Computed values

Formula & Space group & System & Method & Remark & Result & lab value \\
\hline
monoclinic BiSbTe₃ & P2/m, No. 10 & Pt incorporated on the Bi sublattice (Pt_Bi), an ordered alloy & G0W0@r²SCAN + r²SCAN+rVV10 relaxation energies & an unsure finite-size correction; spin-orbit coupling matters here, and is left out; less sure for a partly filled d or f shell; a charge may not be stable; not converged with the cell's size; not checked against measurements & (0/1+) thermodynamic transition level above the valence band edge 0.34 eV; (1-/0) thermodynamic transition level above the valence band edge 0.38 eV & - \\
4H-SiC & - & complex formed by Ge incorporated on the Si sublattice and S incorporated on the C sublattice (Ge_Si–S_C), on the hexagonal site of C and the hexagonal site of Si, net spin 0 μB at charge +2 and 1 μB at charge +1 & r2SCAN & the pair isn't bound at some charges; this method missed its lab check & (1+/2+) thermodynamic transition level above the valence band edge 2.10 eV; (1+/2+) thermodynamic transition level below the conduction band edge 0.51 eV & - \\
Si & - & C interstitial (Cᵢ), net spin 1 μB at charge +1 and 0 μB at charge 0 & HISS & this method missed its lab check & (0/1+) thermodynamic transition level above the valence band edge 0.51 eV; (0/1+) thermodynamic transition level below the conduction band edge 0.91 eV & Si (Fd-3m): defect level above the valence band 0.27 eV (for C, interstitial C, donor), defect level below the conduction band 0.9 eV (for C, donor (+/0), interstitial) \\
ZnO & - & complex formed by Ga incorporated on the Zn sublattice and the Zn vacancy (Ga_Zn–V_Zn), net spin 1 μB at charge 0 and 0 μB at charge -1 & r2SCAN & this method missed its lab check & (1-/0) thermodynamic transition level above the valence band edge 0.28 eV; (1-/0) thermodynamic transition level below the conduction band edge 0.98 eV & - \\
low quartz (SiO₂) & - & complex formed by C incorporated on the O sublattice and Ge incorporated on the Si sublattice (C_O–Ge_Si), in its lowest form at each charge & HSE06 & not checked against measurements & (1-/0) thermodynamic transition level above the valence band edge 4.72 eV; ∂(ε(0/-1) − E_VBM)/∂P -16 meV/GPa; pressure coefficient of EC − ε(0/-1) 121 meV/GPa & - \\
CuAu-I ordered GaInAs₂ & P4̄m2, No. 115 & Pt incorporated on the Ga sublattice (Pt_Ga), an ordered alloy, in its lowest form at each charge & HSE06 & not checked against measurements & (1-/0) thermodynamic transition level above the valence band edge 0.46 eV; ∂(ε(0/-1) − E_VBM)/∂P -2 meV/GPa; pressure coefficient of EC − ε(0/-1) 106 meV/GPa & - \\
zinc-blende BP & F-43m & Ca on B's site & r²SCAN with HSE06 band edges & this method missed its lab check & (1-/0) thermodynamic transition level above the valence band edge 1.54 eV; (1-/0) thermodynamic transition level below the conduction band edge 0.42 eV & - \\
ZrHfO₄ & P1̄, No. 2 & Rh incorporated on the Hf sublattice (Rh_Hf), an ordered alloy & HSE06 & less sure for a partly filled d or f shell; the host's gap may be too narrow & (0/1+) thermodynamic transition level above the valence band edge 0.93 eV; (0/1+) thermodynamic transition level below the conduction band edge 4.52 eV; (1-/0) thermodynamic transition level above the valence band edge 1.78 eV; (1-/0) thermodynamic transition level below the conduction band edge 3.67 eV & - \\
CdI2-type HfS₂ & - & Pt interstitial (Ptᵢ) & G0W0@r²SCAN + r²SCAN+rVV10 relaxation energies & a lower state may be missing; not converged with the cell's size; spin-orbit coupling matters here, and is left out; less sure for a partly filled d or f shell; not checked against measurements & (2+/3+) thermodynamic transition level above the valence band edge 0.53 eV & - \\
InP & - & complex formed by Cd incorporated on the In sublattice and antisite P on the In sublattice (Cd_In–P_In), in its lowest form at each charge & HSE06 & - & (0/1+) thermodynamic transition level above the valence band edge 1.22 eV; ∂(ε(+1/0) − E_VBM)/∂P 25 meV/GPa; pressure coefficient of EC − ε(+1/0) 64 meV/GPa & - \\
rhombohedral NbLiO₃ & R3c, No. 161 & Au incorporated on the Li sublattice (Au_Li) & G0W0@r²SCAN + r²SCAN relaxation energies & spin-orbit coupling matters here, and is left out; less sure for a partly filled d or f shell; the host's gap is unsure; not converged with the cell's size; not checked against measurements & (0/2+) thermodynamic transition level above the valence band edge 2.42 eV & - \\
silicon substituting for tin in a free-standing black-phosphorus-like puckered SnSe monolayer & - & - & r²SCAN+rVV10 & an unsure charge correction; such values missed their lab check & (0/2+) thermodynamic transition level above the valence band edge 0.12 eV; (0/2+) thermodynamic transition level below the conduction band edge 1.26 eV; (+2/0) transition level referenced to vacuum -4.53 eV & - \\
monoclinic Al₇BN₈ & Cm, No. 8 & Ru incorporated on the Al sublattice (Ru_Al), an ordered alloy, on the 4b site with 4 N neighbours at a mean 1.90 Å & DD-RSH-CAM & less sure for a partly filled d or f shell & (1-/0) thermodynamic transition level above the valence band edge 3.62 eV; (1-/0) thermodynamic transition level below the conduction band edge 2.27 eV; (2-/1-) thermodynamic transition level above the valence band edge 4.51 eV; (2-/1-) thermodynamic transition level below the conduction band edge 1.38 eV; (3-/2-) thermodynamic transition level above the valence band edge 4.87 eV; (3-/2-) thermodynamic transition level below the conduction band edge 1.02 eV & - \\
2H-MoTe2 & P63/mmc & Ni on Mo's site & r²SCAN+rVV10 with HSE06 band edges & less sure for a partly filled d or f shell; this method missed its lab check & (0/1+) thermodynamic transition level above the valence band edge 0.47 eV; (0/1+) thermodynamic transition level below the conduction band edge 0.72 eV; (1-/0) thermodynamic transition level above the valence band edge 0.83 eV; (1-/0) thermodynamic transition level below the conduction band edge 0.36 eV & - \\
ZnInGaO4 & R3m & Ca on Ga's site & HSE06 & a lower state may be missing; the carriers may be the host's own; a charge may not be stable; the host's gap may be too narrow; not checked against measurements & (0/1+) thermodynamic transition level above the valence band edge 0.34 eV; (0/1+) thermodynamic transition level below the conduction band edge 2.72 eV & - \\
romarchite (SnO) & - & Nb incorporated on the Sn sublattice (Nb_Sn) & DD-RSH-CAM & an unsure finite-size correction; less sure for a partly filled d or f shell; the host's gap may be too wide; this method missed its lab check & (1+/2+) thermodynamic transition level above the valence band edge 0.32 eV & - \\
m-HfO₂ & - & complex formed by Si incorporated on the Hf sublattice and Ti incorporated on the Hf sublattice (Si_Hf–Ti_Hf), in its lowest form at each charge & HSE06 & its two charges lie on unlike sites or axes; not checked against measurements & (1-/0) thermodynamic transition level above the valence band edge 3.67 eV; ∂(ε(0/-1) − E_VBM)/∂P 26 meV/GPa; pressure coefficient of EC − ε(0/-1) -25 meV/GPa & - \\
cubic CaF₂ & Fm3̄m, No. 225 & C incorporated on the F sublattice (C_F) & G0W0@r²SCAN + r²SCAN relaxation energies & a charge may not be stable; an unsure finite-size correction; the host's gap may be too narrow; not converged with the cell's size; not checked against measurements & (3-/2-) thermodynamic transition level above the valence band edge 11.12 eV & - \\
sapphire (Al₂O₃) & - & Fe interstitial (Feᵢ), net spin 2 μB at charge +2 and 3 μB at charge +1, in a metastable form at charge +2 & r2SCAN & a lower electronic state was found; this method missed its lab check & (1+/2+) thermodynamic transition level above the valence band edge 3.30 eV; (1+/2+) thermodynamic transition level below the conduction band edge 3.85 eV & - \\
triclinic Ge₄SeS₃ & P1̄, No. 2 & Ni interstitial (Niᵢ), an ordered alloy & r²SCAN+rVV10 with HSE06 band edges & a lower state may be missing; less sure for a partly filled d or f shell; a charge may not be stable & (1+/2+) thermodynamic transition level above the valence band edge 0.21 eV; (1+/2+) thermodynamic transition level below the conduction band edge 1.40 eV; (2-/0) thermodynamic transition level above the valence band edge 1.35 eV; (2-/0) thermodynamic transition level below the conduction band edge 0.27 eV & - \\
β-Si₃N₄ & P6₃/m, No. 176 & complex formed by C incorporated on the Si sublattice and Ge incorporated on the Si sublattice (C_Si–Ge_Si), in its lowest form at each charge & DD-r²SCAN & its two charges lie on unlike sites or axes; not checked against measurements & (1-/0) thermodynamic transition level above the valence band edge 4.65 eV; ∂(ε(0/-1) − E_VBM)/∂P 45 meV/GPa; pressure coefficient of EC − ε(0/-1) -31 meV/GPa & - \\
cubic Dy₂O₃ & Ia3̄, No. 206 & S incorporated on the O sublattice (S_O) & r²SCAN with HSE06 band edges & the host's gap may be too narrow; 4f levels left out & (0/2+) thermodynamic transition level above the valence band edge 1.68 eV; (0/2+) thermodynamic transition level below the conduction band edge 3.77 eV & - \\
bixbyite Sc₂O₃ & - & Br incorporated on the O sublattice (Br_O) & DD-RSH-CAM & the carriers may be the host's own; a charge may not be stable; the host's gap may be too wide; this method missed its lab check & (2+/4+) thermodynamic transition level above the valence band edge 1.32 eV; (2+/4+) thermodynamic transition level below the conduction band edge 5.96 eV & - \\
rhombohedral AlLaO₃ & R3̄c, No. 167 & N incorporated on the O sublattice (N_O), net spin 0 μB at charge +3 and 1 μB at charge +2, in a metastable form at charge +3 & DD-r²SCAN & one charge is never the lowest (negative U) & (2+/3+) thermodynamic transition level above the valence band edge 0.89 eV; (2+/3+) thermodynamic transition level below the conduction band edge 5.35 eV & - \\